Simulation summary

DFT (r2SCAN) gives RbHf<sub>3</sub>N<sub>4</sub> in R-3m a percentage area of the main crystallographic form in the equilibrium habit of 61 %, an equilibrium crystal shape (ECS) elongation of 1, a sphericity of the Wulff shape of 0.65 and a formation energy at a particle size of 5 nm of -1.518 eV per atom.